First-principles data

formula & case & functional & remark & result \\
\hline
reaction Ru(Me-amd)(CO)2* → Ru(Me-amd)(CO)* + CO* on Ru(0001) & Me-amd: N,N'-dimethylacetamidinate & rev-vdW-DF2 & this method puts whole depositions too far uphill & reaction energy E$_{rxn}$, non-interacting separate adsorbates 0.04 eV \\
reaction cod* + O* → cyclo[CCH2CH2CHCHCH2CH2CH]* + OH* on Ir(111) & cod: 1,5-cyclooctadiene & r²SCAN+rVV10//rev-vdW-DF2 & not checked against measurements & reaction energy E$_{rxn}$, non-interacting separate adsorbates -0.17 eV \\
the reaction CH3CCH* + O* → CH2CCH* + OH* on Mo(110) & - & rev-vdW-DF2 & not checked against measurements & reaction energy E$_{rxn}$, non-interacting separate adsorbates 1.23 eV \\
methylated amorphous SiO$_{2}$ with 2.8 × 10¹⁴ Si-CH$_{3}$/cm² and 1.4 × 10¹⁴ OH/cm² (SiOCH model) & reaction Ru(chd)(CO)3 → Ru(chd)(CO)2* + CO (Ru(chd)(CO)3 = tricarbonyl(1,3-cyclohexadiene)ruthenium) at a full inhibitor layer of (dimethylamino)trimethylsilane (bound by SiMe3(NMe2) + H* → SiC3H9* + C2H7N; 0.7 per nm²), lateral cell area: 1.45 nm² & ωB97M-V//r²SCAN+rVV10 & not checked against measurements; a product has no bond to the surface, and might desorb; one patch of a glass that a learned potential made; the slab may have a lower form & E(adsorbed products) − E(separated reactants) 0.68 eV; ΔE$_{r}$ for non-interacting reactants going to non-interacting products 0.90 eV \\
organosilicate glass (SiCOH) with two methyl groups to three Si (modelled as Si27C18O45H54) & reaction Si-O + CH3OH → Si-OCH3 + H-O of one molecule with one Si-O bond, mean over 3 typical bonds & rev-vdW-DF2 on r²SCAN+rVV10 geometries & the same calculation in r2SCAN+rVV10 missed its lab check on reaction energies; the glass is a bond-switching model & E(product) − E(empty glass) − E(free molecule) 0.17 eV \\
reaction Ru(Me-amd)2(CO)2* → Ru(Me-amd)(CO)2* + Me-amd* on Ru/Si-terminated CsCl-type RuSi(110) & Me-amd: N,N'-dimethylacetamidinate & optB88-vdW//rev-vdW-DF2 & this method puts whole depositions too far uphill & reaction energy E$_{rxn}$, non-interacting separate adsorbates -2.74 eV \\
the reaction Rh(cyclo[C(CH2)CHCHCHCH])* → Rh* + cyclo[C(CH2)CHCHCHCH]* on Rh(111) & - & r²SCAN+rVV10//rev-vdW-DF2 & this method puts whole depositions too far uphill; the slab's lower magnetic state isn't used & reaction energy E$_{rxn}$, non-interacting separate adsorbates 0.04 eV \\
CNH$_{2}$(a) → NH$_{2}$(a) + C(a), CoSi$_{2}$(111), Si termination & - & rev-vdW-DF2 & not checked against measurements; the surface itself rearranges & reaction energy E$_{rxn}$, non-interacting separate adsorbates 0.35 eV \\
SiCHCH$_{2}$* → CH$_{2}$CH* + Si* on Cu(111) & - & RPBE//rev-vdW-DF2 & not checked against measurements & reaction energy E$_{rxn}$, non-interacting separate adsorbates 1.36 eV \\
Si(100)-(2×1), with one H on each dimer atom & etch step (*Si)2(*SiH)SiH + H(g) → (*Si)2SiH2 + *SiH• (H• breaking the Si-Si dimer bond), 1.18 nm² cell & ωB97M-V//r²SCAN+rVV10 & not checked against measurements & ΔE$_{rxn}$ (separated reactants → product) -1.25 eV \\
SiBr(ads) + H(ads) → HBr(ads) + Si(ads) on Si-terminated Mo$_{3}$Si(110) & - & r²SCAN+rVV10//rev-vdW-DF2 & not checked against measurements & reaction energy E$_{rxn}$, non-interacting separate adsorbates 0.82 eV \\
hydroxylated monoclinic HfO2(-111), with 2.3 terminal OH and 2.3 bridging OH per nm² & reaction Hf(NMe2)4 → HfC6H18N3* + C2H6N(H)* (in which the surface's O-H bond parts, with what it took from the surface in brackets; Hf(NMe2)4 = tetrakis(dimethylamido)hafnium), 1.31 nm² cell & ωB97M-V//r²SCAN+rVV10 & not checked against measurements & reaction energy from the separated reactants to the adsorbed products, with the surface annealed -5.19 eV \\
conversion of Ta(NH)I$_{4}$* to Ta(HI)NI$_{3}$* on N-terminated ε-TaN(10$\bar{1}$1) & - & RPBE//rev-vdW-DF2 & this method puts whole depositions too far uphill & reaction energy E$_{rxn}$, non-interacting separate adsorbates 1.93 eV \\
MoO$_{2}$I(a) → MoO$_{2}$(a) + I(a) on the Si-terminated (112) face of the tetragonal polymorph of MoSi$_{2}$ & - & r²SCAN+rVV10//rev-vdW-DF2 & this method puts whole depositions too far uphill; the surface itself rearranges & reaction energy E$_{rxn}$, non-interacting separate adsorbates -0.21 eV \\
amorphous Si$_{3}$N$_{4}$ with 4.3×10¹⁴ cm⁻² NH$_{2}$ and 4.3×10¹⁴ cm⁻² NH & reaction [C4H7O2]* + Hf(NMe2)4 → NMe2* + [C4H7O2]Hf(NMe2)3 (Hf(NMe2)4 = tetrakis(dimethylamido)hafnium) at a full inhibitor layer of butanoic acid (bound by nPrCOOH + NH2* → C4H7O2* + NH3; 4.3 per nm²), less one molecule per cell,, lateral cell area: 1.16 nm² & r²SCAN+rVV10 & not checked against measurements; its edge-sharing tetrahedra may be unusually reactive; one patch of a glass that a learned potential made; the slab has a lower form & E(adsorbed products) − E(separated reactants) -1.34 eV; ΔE$_{r}$ for non-interacting reactants going to non-interacting products -0.40 eV \\
InGaZnO$_{4}$ glass & reaction Ga-O + HF → Ga-F + H-O of one molecule with one Ga-O bond, single representative site, bond length 1.84 Å, nearest neighbors 4 O for the attacked Ga and 2 Ga and 2 In for the leaving O, whose other bonds lie at 104°, 121° and 135° to the breaking bond & PBE0-D3(BJ) on r²SCAN+rVV10 geometries & the same calculation in r2SCAN+rVV10 missed its lab check on reaction energies; a learned potential made the glass; other bonds change too; the search is unsure in glasses with a metal; the molecule falls apart with no barrier; the attacked bond doesn't fully break & E(product) − E(empty glass) − E(free molecule) -0.33 eV \\
amorphous MoO$_{3}$ slab with a surface OH density of 4.1 per nm², modeling the native oxide on molybdenum & reaction O-H* + MoOCl4 → O-MoOCl3* + HCl, lateral cell area: 1.46 nm² & optB88-vdW//r²SCAN+rVV10 & not checked against measurements; one patch of a glass that a learned potential made & ΔE$_{r}$ for non-interacting reactants going to non-interacting products -0.26 eV \\
the reaction Ni(acac)2* → Ni(acac)* + acac* on Ni(111) & acac: acetylacetonate & r²SCAN+rVV10//rev-vdW-DF2 & this method puts whole depositions too far uphill; its magnetic state may differ from rev-vdW-DF2's & reaction energy E$_{rxn}$, non-interacting separate adsorbates 0.21 eV \\
clean W(110) & reaction Mo(CO)6 → Mo(CO)5* + CO* at a full inhibitor layer of trichloro(propyl)silane (bound by Si(nPr)Cl3 → SiC3H7* + 3 Cl*; 1.3 per nm²), lateral cell area: 1.48 nm² & r²SCAN+rVV10 & not checked against measurements; the inhibitors move aside, over an unknown barrier & E(adsorbed products) − E(separated reactants) -3.71 eV \\
hydrogenated amorphous silicon nitride (SiN:H) with 20% H (modelled as Si44N62H26) & reaction Si-N + NH3 → Si-NH2 + H-N of one molecule with one Si-N bond, at one 1.75 Å bond picked as typical, with the attacked Si bonded to 4 N, and the leaving N to 3 Si at angles of 116° and 125° to the bond & r²SCAN on r²SCAN+rVV10 geometries & the same calculation in r2SCAN+rVV10 missed its lab check on reaction energies; the glass is a bond-switching model; the attacked bond doesn't fully break & E(product) − E(empty glass) − E(free molecule) 2.23 eV \\
reaction Ni(cyclo[CCHCHCHCH])(NO)* → Ni(NO)* + cyclo[CCHCHCHCH]* on Ni-terminated δ-Ni2Si(100) (axes b < a < c) & - & RPBE//rev-vdW-DF2 & this method puts whole depositions too far uphill & reaction energy E$_{rxn}$, non-interacting separate adsorbates -0.16 eV \\
loss of one CH$_{3}$CH(CH$_{2}$)CH$_{3}$ ligand from Ti(CH$_{3}$CH(CH$_{2}$)CH$_{3}$)F$_{3}$* to form TiF$_{3}$* and CH$_{3}$CH(CH$_{2}$)CH$_{3}$* on aluminum-terminated Al$_{3}$Ti(110) & - & RPBE//rev-vdW-DF2 & this method puts whole depositions too far uphill & reaction energy E$_{rxn}$, non-interacting separate adsorbates 0.32 eV \\
W(C$_{6}$H$_{6}$)(a) → W(a) + C$_{6}$H$_{6}$(a) on the (112) face of tetragonal WSi$_{2}$ terminated by Si & - & optB88-vdW//rev-vdW-DF2 & this method puts whole depositions too far uphill & reaction energy E$_{rxn}$, non-interacting separate adsorbates 1.61 eV \\
conversion of H$_{2}$O* and O* into 2 OH* on NiSi(111) terminated by both nickel and silicon & - & RPBE//rev-vdW-DF2 & not checked against measurements & reaction energy E$_{rxn}$, non-interacting separate adsorbates -1.06 eV \\
splitting of C$_{2}$H$_{4}$* into 2 CH$_{2}$* on the IrSi(011) slab terminated by Si atoms (axes ordered b < a < c) & - & rev-vdW-DF2 & not checked against measurements & reaction energy E$_{rxn}$, non-interacting separate adsorbates 0.24 eV \\
*CH$_{3}$N(CH$_{3}$)CH$_{2}$CN(CH$_{2}$)CH$_{3}$ → *CH$_{3}$N(CH$_{3}$)CH$_{2}$CN(CH)CH$_{3}$ + *H on the Al/Co-terminated CoAl(110) facet & - & RPBE//rev-vdW-DF2 & not checked against measurements & reaction energy E$_{rxn}$, non-interacting separate adsorbates -0.41 eV \\
surface reaction Mo(NH$_{2}$)Br$_{3}$(ads) → Mo(NH)Br$_{3}$(ads) + H(ads) on the Mo/N-terminated (001) plane of β-Mo$_{2}$N & - & RPBE//rev-vdW-DF2 & this method puts whole depositions too far uphill; the program warned about an electronic state & reaction energy E$_{rxn}$, non-interacting separate adsorbates 0.11 eV \\
the reaction CH2OH* → HCHO* + H* on Pt(111) & - & RPBE//rev-vdW-DF2 & not checked against measurements & reaction energy E$_{rxn}$, non-interacting separate adsorbates 0.69 eV \\
Si(001)-(2×1) with all other surface sites capped by H & reaction GaCl3(g) → GaCl2* + Cl* (dissociative adsorption; GaCl2 goes to the Ge atom and Cl to the Si atom) at neighbouring atoms of two dimers in one row (bare Si and bare Ge), 2.36 nm² slab cell & r²SCAN+rVV10 & not checked against measurements & reaction energy ΔE, separated reactants → product -2.85 eV \\
H-covered Ge(001) with 2×1 reconstruction, in which the first atom is dimerized with one B atom & reaction H* + H* → H2(g) (recombinative desorption) at neighbouring atoms of two dimers in one row (Ge-H and Ge-H), bare B (no H), cell area 2.56 nm² & HSE06-D3(BJ)//r²SCAN+rVV10 with a ωB97M-V cluster correction & not checked against measurements & ΔE$_{rxn}$ (separated products) 1.79 eV; reaction energy to the adsorbed products, before desorption 1.73 eV; ΔE$_{des}$ of the gaseous product 0.06 eV \\